formula, symmetry, case, theory, remark, result
Sc4AsSe3, "I4/mmm, tetragonal", "(100)-oriented surface, 5.4 Å film", vdW-DF2, doubtful: it includes the strain energy of another functional's geometry, surface energy γ 0.36 J m⁻²
NiCo3Ti2, "R-3m, rhombohedral", "Mo at the Ti position, 1 in 8", SevenNet-l3i5 (machine-learned potential), -, substitution energy 0.78 eV
Ga3InCu, "P21/m, monoclinic", "(010)-oriented surface, 3.9 Å film", r²SCAN+SOC, -, E_vac − E_F 4.34 eV
Bi2In3Ca, "C2/c, monoclinic", "(100)-oriented surface, 10.6 Å film", r²SCAN+SOC, doubtful: it includes the strain energy of another functional's geometry, surface energy γ 0.43 J m⁻²
BiIn4Sb3, "I4mm, tetragonal", -, r2SCAN, doubtful: it relaxed to a cell whose proportions differ from the given one's by over 8%, density of states within about 0.4 eV of the Fermi energy 0.330 states/eV per atom; mixing enthalpy with respect to P4/nmm InBi and P4/nmm InSb 1.018 meV atom⁻¹
AuSrO2, "R-3m, rhombohedral", -, PBEsol, -, theoretical band-gap energy 0.00 eV
AuCuRb2Cl2Br4, "I4/mmm, tetragonal", "(100)-oriented surface, 3.7 Å film", HSE06, -, E_vac − E_VBM 6.40 eV
Pt6Ba2GeAs, "R-3m, rhombohedral", "(11-20)-oriented surface, 10.0 Å film", r²SCAN+SOC, doubtful: it includes the strain energy of another functional's geometry, surface energy γ 0.90 J m⁻²
PtMoHf2Si2, "Pmn21, orthorhombic", "(110)-oriented surface, 9.7 Å film", HSE06, doubtful: it includes the strain energy of another functional's geometry, surface energy γ 2.42 J m⁻²
Cu2SiSe3, "Cc, monoclinic", "(010)-oriented surface, 5.8 Å film", HSE06, -, electron affinity 5.43 eV
beta-lithium aluminum hydride, -, "Zn at the Al position, 10% Zn", r2SCAN, -, theoretical widest gap in the density of states around E_F 4.001 eV; theoretical occupied-unoccupied gap 0.000 eV
MnCu3Al6, P3m1, "(11-20) surface, 6.1 Å film", HSE06, -, maximum spin magnetic moment on a single atom 4.125 μB